Simulation summary

formula	system	functional	remark	result
wurtzite AlN with 16.7% Ca and 16.7% Ti on the cation sublattice	(0001) film, equibiaxial strain -1%, one SQS realization (Al32Ca8Ti8N48), lowest unconstrained path found for polarization switching in 48 f.u.	r2SCAN+rVV10	not checked against measurements	energy barrier for polarization reversal 58.3 meV per formula unit
wurtzite GaN with 12.5% Ca and 12.5% Ge on the cation sublattice	0 GPa, one Ga36Ca6Ge6N48 quasirandom supercell, spatially uniform +P to −P switching through P6_3/mmc	r2SCAN+rVV10	not checked against measurements	energy barrier for polarization reversal 398.8 meV per formula unit; end-point energy difference of the switching path (final minus initial) at fixed dopant arrangement -3.3 meV per formula unit; ferroelectric polarization Ps along c, half of the total reversal 2P_s 127.7 μC cm⁻²
polar orthorhombic (Pca21) HfO2 with Lu on 6.25% of the cation sites and compensating vacancies on 1.56% of the O sites	(111) film at -2% biaxial strain, one quasi-random Hf30Lu2O63 cell, uniform polarization reversal with the polar and spacer layers swapping roles	LDA	not checked against measurements	energy barrier for polarization reversal 56.7 meV per formula unit; end-point energy difference of the switching path (final minus initial) at fixed dopant arrangement 17.3 meV per formula unit; ferroelectric polarization Ps along c, half of the total reversal 2P_s 56.5 μC cm⁻²
polar orthorhombic Hf0.5Zr0.5O2 (space group 29) with cation-site Ba at 3.12% and compensating O vacancies on 1.56% of the O sublattice	(001)-oriented film at -2% epitaxial strain, biaxial, one Zr16Hf15BaO63 special quasirandom structure, uniform switching through the Pbcm phase, oxygen ions passing through the cation planes	HSE06 on r2SCAN+rVV10 geometries	not checked against measurements	energy barrier for polarization reversal 144.9 meV per formula unit
wurtzite AlN with 16.7% Ca and 16.7% Hf on the cation sublattice	(0001) film, equibiaxial strain +2%, one SQS realization (Al32Ca8Hf8N48), lowest unconstrained path found for polarization switching in 48 f.u.	GGA-PBEsol	not checked against measurements	energy barrier for polarization reversal 37.9 meV per formula unit
Pca2₁ HfO2 with 6.25% Sc on cation sites and 3.12% H on anion sites	zero pressure, single Hf30Sc2O62H2 SQS realization, uniform (no nucleation or domain walls) switching through the tetragonal phase	r2SCAN+rVV10	not checked against measurements	energy barrier for polarization reversal 79.2 meV per formula unit; end-point energy difference of the switching path (final minus initial) at fixed dopant arrangement 5.8 meV per formula unit; ferroelectric polarization Ps along c, half of the total reversal 2P_s 51.4 μC cm⁻²
polar orthorhombic (Pca21) HfO2 with Sc on 6.25% of the cation sites and compensating vacancies on 1.56% of the O sites	(111) film at +3% biaxial strain, one quasi-random Hf30Sc2O63 cell, uniform polarization reversal with oxygen crossing the cation planes, through Pbcm	GGA-PBEsol	not checked against measurements	energy barrier for polarization reversal 179.6 meV per formula unit; end-point energy difference of the switching path (final minus initial) at fixed dopant arrangement -5.7 meV per formula unit; ferroelectric polarization Ps along c, half of the total reversal 2P_s 73.7 μC cm⁻²
polar orthorhombic (Pca21) HfO2 with Sr on 6.25% of the cation sites and compensating vacancies on 3.12% of the O sites	(001) film at +2% biaxial strain, one quasi-random Hf30Sr2O62 cell, lowest unconstrained path found for polarization reversal in 32 formula units	LDA	not checked against measurements; the path passes a structure below both polar states	energy barrier for polarization reversal 27.5 meV per formula unit
wurtzite AlN with 16.7% Ca and 16.7% Zr on the cation sublattice	(0001) film, equibiaxial strain +3%, one SQS realization (Al32Ca8Zr8N48), lowest unconstrained path found for polarization switching in 48 f.u.	LDA	not checked against measurements	energy barrier for polarization reversal 29.5 meV per formula unit
polar o-phase of Hf0.5Zr0.5O2 (Pca2₁)	(101)-oriented film at -3% epitaxial strain, biaxial, one Hf16Zr16O64 special quasirandom structure, uniform switching through the Pbcm phase, oxygen ions passing through the cation planes	r²SCAN	not checked against measurements	energy barrier for polarization reversal 125.1 meV per formula unit; ferroelectric polarization Ps along c, half of the total reversal 2P_s 66.5 μC cm⁻²
polar orthorhombic (Pca21) HfO2 with Nd on 6.25% of the cation sites and compensating vacancies on 1.56% of the O sites	(111) film at 0% biaxial strain, one quasi-random Hf30Nd2O63 cell, uniform polarization reversal through the tetragonal structure	r2SCAN+rVV10	not checked against measurements; the tetragonal structure is distorted	energy barrier for polarization reversal 67.8 meV per formula unit; end-point energy difference of the switching path (final minus initial) at fixed dopant arrangement 36.6 meV per formula unit; ferroelectric polarization Ps along c, half of the total reversal 2P_s 48.7 μC cm⁻²; out-of-plane Ps 28.3 μC cm⁻²
wurtzite GaN with 16.7% Mg and 16.7% Zr on the cation sublattice	(0001) film, equibiaxial strain +2%, one SQS realization (Ga32Mg8Zr8N48), lowest unconstrained path found for polarization switching in 48 f.u.	LDA	not checked against measurements	energy barrier for polarization reversal 76.0 meV per formula unit
polar orthorhombic (Pca21) HfO2 with Ti on 12.5% of the cation sites	(001) film at 0% biaxial strain, one quasi-random Hf28Ti4O64 cell, lowest unconstrained path found for polarization reversal in 32 formula units	HSE06 on r2SCAN+rVV10 geometries	not checked against measurements; the path passes a structure below both polar states	energy barrier for polarization reversal 35.9 meV per formula unit
yttrium-doped wurtzite AlN (8.33% of cation sites)	(0001) film, equibiaxial strain +1%, one SQS realization (Al44Y4N48), lowest unconstrained path found for polarization switching in 48 f.u.	r²SCAN	not checked against measurements	energy barrier for polarization reversal 65.5 meV per formula unit